Simulation summary

Task: estimate the TASK result for interstitial O near the interface of amorphous Al2O3 on amorphous SiO2 (0.7 Å into the amorphous SiO2 from interface 2, bonded to 1 Al + 1 Si at charge +1, bonded to 1 Al + 1 Si at charge -2) (remark: one site in one model; shallow levels aren't counted; the defect moves or rebonds away from this site; its depth differs with its charge).
Answer: stable charge with the Fermi level at the VBM of amorphous Al2O3 0.00 e and stable charge with the Fermi level at the CBM of amorphous Al2O3 -2 e